compound  symmetry  case  theory  remark  result
nitrogen substituting for oxygen near the interface of amorphous HfO2 on amorphous InGa3Zn2O8  -  6.4 Å into the amorphous InGa3Zn2O8 from interface 1, at a site bonded to 2 Ga + 1 In  HISS  one site in one model; shallow levels aren't counted  q(EF = E_VBM), a-InGa3Zn2O8 1 e; q(EF = E_CBM), a-InGa3Zn2O8 -1 e
Nb2O5 glass  -  one N2 molecule, at one cell's bottleneck, in a ring of 7 Nb and 7 O atoms, centred 1.93 Å from the nearest atom of the undisturbed glass, closest contact N to O 2.31 Å, at the transition state  r2SCAN+rVV10  a learned potential made the glass; bonds of the glass change  highest harmonic normal-mode frequency of the gas species with the glass network fixed 2490 cm⁻¹; guest harm. vib. freq. (2nd highest, glass fixed) 330 cm⁻¹; harmonic vibrational frequency of the guest's 3rd highest mode with the glass atoms frozen 310 cm⁻¹; 4th highest harmonic frequency of the guest (host atoms fixed) 260 cm⁻¹; 5th highest harmonic frequency of the guest (host atoms fixed) 220 cm⁻¹
clean NiSi(010) surface (indexed in Pnma with b as the shortest axis)  -  N atom (bonded to 3 C, and to Si of the surface) of intact adsorbed NMe3, coverage 0.89 per nm²  r2SCAN ΔSCF on r2SCAN+rVV10 geometries  its lab check passed, but had no case like this; the thin slab distorts; the surface is metastable, as it has a lower form  N 1s BE (vs. EF, one-point calibration to experiment) 401.12 eV
a-SiO2 surface model carrying 1.4 free OH per square nanometre  -  one impact of a neutral 5 eV O atom, incident along the normal, on a line that passes 0.34 Å from O 0.6 Å below the top and 1.46 Å from Si 1.2 Å below the top, slab at 0 K  PBEsol on r2SCAN geometries  not checked against measurements; one trajectory, not a mean; a learned potential made the glass  energy of the relaxed slab containing the O, plus the ejecta at rest, minus that of the untouched slab and the free projectile -2.89 eV
amorphous In-Zn oxide (In:Zn = 1:2)  -  O atom (neighbours Zn at 1.93 Å (which has 4 O), Zn at 1.94 Å (4 O), Zn at 1.99 Å (4 O), Zn at 2.00 Å (4 O)), defect-free, quenched sample 6, 1 eV broadening, energy scale calibrated to ZnO's measured peak  r2SCAN with a full core hole  not checked against measurements; a learned potential made the glass  O K-edge absorption cross section at the 1st of 2 peaks 0.99 Mb; oxygen K-edge photoabsorption cross section at peak 2 of 2 1.09 Mb
first-order saddle point for O diffusion into the stepped Ir(211) surface  -  the most weakly bound atom of an adsorbed layer of 15.1 O atoms/nm² (11 per cell), with the others left on the surface, between its most stable site on the surface and that up to 2.15 Å deep  rev-vdW-DF2  -  z(O) − z(top atoms of clean surface) -0.69 Å; closest oxygen–iridium contact distance 2.01 Å; d_O–O (O atom to closest O) 2.36 Å; nearest-neighbor O–O distance between this atom and the rest of the layer 2.36 Å; Bader charge of the oxygen atom -0.84 e
NiAl  Pm-3m, #221  pair of substitutional Ti on the Al site and off-centre substitutional O on the Ni site, CsCl type structure, 108-site supercell  RPBE on rescaled r2SCAN geometries  not checked against measurements; may include binding to the vacancy beside O  binding energy of the lowest-energy configuration found (positive = attractive) 0.492 eV
β-ZrF4(-111)  -  reaction Zr(Me2amd)* + F* + H(Me2amd)(g) → Zr(Me2amd)2* + HF(g) (Me2amd = N,N'-dimethylacetamidinate) at a top Zr atom (originally bonded to 6 F), 1.80 nm² cell  rev-vdW-DF2//r2SCAN+rVV10  not checked against measurements  ΔE of ligand uptake 1.10 eV
(0001)-oriented β-Si3N4 functionalized with OH (6.0 nm⁻²) and NH (6.0 nm⁻²)  -  ordered monolayer of the aminosilane C15H33NSi (O-H* + R-SiMe2(NMe2) → O-SiMe2R* + HNMe2, R = undec-10-enyl), 2 molecules per nm², 1 per cell  rev-vdW-DF2  this kind of calculation missed its lab check; such tilts were far too large  inclination of the molecular tails to the surface normal 67 deg
β-Ga2O3  -  (H_i + v_Ga) complex, on the Ga site with 4 O neighbours at a mean 1.84 Å, net spin 2 μB at charge 0 and 1 μB at charge -1, in a metastable form at charge 0  DFT (r2SCAN)  one charge is never the lowest (negative U); the spin is unsure; from an extrapolated curve; such values missed their lab check  Franck–Condon relaxation energy in charge state 0 after a vertical transition from charge state -1 0.67 eV; Huang–Rhys factor S for relaxation in charge state 0 from the geometry of charge state -1 17
parallel bilayer of GaSe-type AlSe on PtSe2 sliding from AbC AbbA to AbC BccB stacking  -  sites lettered from the bottom, anions in capitals, strained to a common lattice  DFT-LDA  not checked against measurements  peak interlayer shear stress (out of AbC AbbA stacking) 409 MPa
bare monoclinic-phase HfO2 (-111) substrate  -  F atom (in C2F3O2; bonded to C; one of 3 alike) of reacted CF3COOH (split into C2F3O2 (on Hf) and H (on O)), coverage 0.76 per nm²  r2SCAN ΔSCF on r2SCAN+rVV10 geometries  its lab check passed, but had no case like this; other products may be lower  binding energy Eb of the fluorine 1s level with respect to the vacuum level of the surface without adsorbates (calibrated to one measured line) 693.21 eV
amorphous oxide with a metal composition of In:Ga:Zn = 2:1:2  -  O vacancy with one H 3.6 Å away (charge 0; as H on metal; the missing O was bonded to 1 In, 1 Ga and 1 Zn; the metals nearest to the vacant site are In at 1.9 Å, In at 2.0 Å, In at 2.1 Å, In at 3.3 Å and In at 3.8 Å)  LAK on r2SCAN geometries  not checked against measurements; a learned potential made the glass; this form is never the stable one in HSE06  standard deviation of the complete electron paramagnetic resonance line shape from hyperfine coupling to indium, gallium and hydrogen nuclei 205.3 mT; root-mean-square width of the entire electron spin resonance spectrum arising from indium, gallium and hydrogen hyperfine interactions (neglecting the nucleus that broadens it most) 76.4 mT; spin participation number divided by the number of atoms in the cell (N ≈ 160) 0.072
AlN  P63mc, #186  interstitial H at the threading screw (c-type) dislocation, Burgers vector [0001], line along [0001], lowest core structure found, one defect per 10.0 Å of line  DFT (r2SCAN)  not checked against measurements  core-site defect level (+1/-1) above bulk Ev 2.56 eV; +1/-1 charge-state transition energy in the bulk crystal, away from the dislocation, referenced to the bulk valence band edge 2.61 eV
alpha-quartz GeO2  -  (v_O + Al_Ge) complex, in its lowest form at each charge  hybrid DFT (HSE06)  not checked against measurements  (0/+1) defect level above the top of the valence band 3.35 eV; pressure coefficient of the (+1/0) transition level relative to the valence band maximum 99 meV/GPa; pressure coefficient of the energy separation from the (+1/0) level up to the CBM -43 meV/GPa
the gas-phase dissociation SiCl3(iPr-amd) → SiCl2(iPr-amd) + Cl  -  iPr-amd: N,N'-diisopropylacetamidinato  PBE0-D3(BJ)//ωB97X-D3(BJ)  not checked against measurements  ΔE_diss(0 K) 4.41 eV
amorphous In-Ga oxide (In:Ga = 1:2)  -  Ga atom (bonded to 5 O at 1.84 to 2.05 Å), defect-free, quenched sample 5  r2SCAN with semicore states  such values missed their lab check; a learned potential made the glass  ⁷¹Ga quadrupole coupling constant (C_Q) -16.1 MHz
the reaction HCOOH* → HCOO* + H* on Mo(321) precovered with 3.6 N(CH3)2 per nm²  -  1.11 nm² cell  RPBE//rev-vdW-DF2  not checked against measurements  surface reaction energy ΔE, each adsorbate in its own cell -1.39 eV
amorphous oxide with a metal composition of In:Ga:Zn = 3:1:1  -  O atom (bonded to 1 In, 1 Ga and 1 Zn; 3.27 Å from the defect) at interstitial H (charge -1; as a hydroxyl; nearest metals In at 2.7 Å, In at 2.7 Å, In at 2.7 Å, In at 2.8 Å and Ga at 3.1 Å)  DFT (r2SCAN)  such values missed their lab check; a learned potential made the glass; metals trap two of the electrons, and in HSE06 such forms are almost never as stable as charge +1; includes a lasting rearrangement of the glass  electric quadrupole coupling constant C_Q of the O-17 nucleus 5.24 MHz; ηQ 0.74
bare monoclinic WO3(001)  -  ligand transfer O* + SO2Cl2 → O-SO2Cl* + Cl*, which hands Cl to a top W atom (originally bonded to 5 O), 1.08 nm² cell  r2SCAN+rVV10  -  zero-point energy contribution to the activation energy from the adsorbed state -0.03 eV; zero-point contribution to the energy of the transition state above the separated reactants 0.00 eV; zero-point vibrational energy correction to the adsorption energy before reaction 0.03 eV; ΔE_ZPE for the reaction, from isolated reactants to product 0.07 eV
aqueous reaction in which the HO2⁻ anion oxidizes the silicon–germanium bond of the SiGe model cluster SiH2(GeH3)-GeH3  -  no further explicit waters, etchant at 1 mol/L, multistep oxidation  ωB97M-V/C-PCM//B3LYP-D4  this method missed its lab check; with so few waters the separated reactants lie too high, so the etchant seems too reactive  Gibbs free energy of association of the separated reactants into the reactant complex at 25 °C 29.0 kJ mol⁻¹; Gibbs free energy of the intermediate (adduct) relative to the separated reactants at 25 °C -48.7 kJ mol⁻¹; relative Gibbs energy of TS2 at 25 °C (forming Ge–O, breaking Si–Ge and O–O, separated reactants = 0) -14.7 kJ mol⁻¹; Gibbs energy ΔG of the post-reactive complex relative to the reactants at infinite separation (25 °C) -447.3 kJ mol⁻¹
MoBr4 adsorbed on Si-terminated Mo3Si(110) precovered with 3.7 N(CH3)2 per nm²  -  1.35 nm² cell  rev-vdW-DF2  this method missed its lab check on clean surfaces; the layer rearranges into a higher form than its reference, and a lower one may exist; the search may have missed a lower arrangement of the layer  surface binding energy of the adsorbate, Eb (negative if bound) -2.25 eV
interstitial hydrogen just below the copper (100) surface  -  1.7 H atoms/nm², most stable site 2.15 to 4.3 Å deep  RPBE on rescaled rev-vdW-DF2 geometries  -  absorption energy per H atom with respect to H2 gas (negative when exothermic) 0.54 eV
Br/Ru(0001) at a coverage of 1.3 atoms/nm²  -  recoil ejection of Br from the surface, kick along the outward normal to the Br atom, which has 3 Br-Ru bonds to the surface and is outermost, 0.76 nm² cell at 0 K  DFT (r2SCAN)  this method missed its lab check on differences between elements' cohesive energies  single-point removal energy of neutral Br with no geometry optimization 3.71 eV
amorphous In-Zn-O with In:Zn = 1:3  -  O atom (bonded to 4 Zn; 3.24 Å from the defect) at an O vacancy with one H 2.2 Å away (charge -1; as H on metal; the missing O was bonded to 1 In and 3 Zn; the metals nearest to the vacant site are Zn at 1.6 Å, In at 1.9 Å, Zn at 2.1 Å, Zn at 2.2 Å and Zn at 3.2 Å)  HSE06 on r2SCAN geometries  such values missed their lab check; a learned potential made the glass; the structure isn't a minimum in HSE06; it may ionize in a larger cell; metals trap two of the electrons, and in HSE06 such forms are almost never as stable as charge +1  electric quadrupole coupling constant C_Q of the O-17 nucleus -1.87 MHz
monoclinic ZrO2  -  (v_O + Sc_Zr) complex, charge +1, on the O site with 3 Zr at 2.05 to 2.16 Å, atom: Zr with 6 O at 2.03 to 2.16 Å, 2.3 Å from the defect  r2SCAN ΔSCF  such values missed their lab check, which had only other elements  Zr 3d core-level shift relative to the perfect crystal 0.33 eV; initial-state component of the zirconium 3d XPS chemical shift, referenced to the defect-free host 0.30 eV; screening contribution to the Zr 3d binding-energy shift with respect to the pristine crystal 0.03 eV
glassy ZrF4  -  reaction Zr(C2H5)3* + F* + C2H6(g) → Zr(C2H5)4* + HF(g) at a top Zr atom (originally bonded to 6 F), 1.39 nm² cell  rev-vdW-DF2//r2SCAN+rVV10  not checked against measurements; one site of one small amorphous model  ΔE of ligand uptake 2.96 eV
Si0.5Ge0.5(100)-(2×1):Cl (one Cl per dimer atom)  -  etch step (*Ge)(*Si)GeCl2 → the surface without it + GeCl2(g) (GeCl2 leaving; once the site has reacted with 1 HCl), at the Ge that starts bonded to Cl at 2.17, Cl at 2.18, Si at 2.41 and Ge at 2.45 Å, whose 2.41 Å bond breaks, whose 2.45 Å bond breaks, 1.22 nm² cell  rev-vdW-DF2//r2SCAN+rVV10  r2SCAN+rVV10 missed its lab check on desorption; includes the strain of a crowded layer; one random arrangement of the alloy  reaction energy to separated products 1.31 eV; desorption energy E_des of the volatile product 0.57 eV
amorphous oxide with a metal composition of In:Ga:Zn = 1:3:6  -  O atom (bonded to 1 In, 1 Ga and 1 Zn; 3.16 Å from the defect) at an O vacancy (charge 0; the missing O was bonded to 1 Ga and 3 Zn; nearest metals Ga at 1.6 Å, Zn at 1.7 Å, Zn at 1.8 Å, Zn at 2.7 Å and Zn at 3.0 Å)  LAK on r2SCAN geometries  such values missed their lab check; a learned potential made the glass  electric quadrupole coupling constant C_Q of the O-17 nucleus 5.01 MHz
ZnSe  -  v_Zn defect, net spin 0 μB at charge 0 and 1 μB at charge -1, in a metastable form at charge -1  DD-r2SCAN  such values missed their lab check  Franck–Condon relaxation energy in charge state -1 after a vertical transition from charge state 0 2.06 eV
gaseous WCl5(NiPr2)⁺  -  doublet, cation of: pentachloro(diisopropylamido)tungsten  ωB97X-D3(BJ)  the ion is at best metastable  W Hirshfeld charge 0.62 e; minimum Hirshfeld charge on a single Cl atom -0.01 e; highest net charge on an individual chlorine atom from Hirshfeld population analysis 0.04 e; stockholder charge on the diisopropylamide ligand 0.38 e; net Hirshfeld spin population at the W site -0.01; min. Hirshfeld spin on one Cl atom -0.01
amorphous In-Ga-O with In:Ga = 3:1  -  O atom (bonded to 1 In and 2 Ga at 1.90 to 2.08 Å), defect-free, quenched sample 7  r2SCAN with semicore states  such values missed their lab check; a learned potential made the glass  electric quadrupole coupling constant C_Q of the O-17 nucleus 5.05 MHz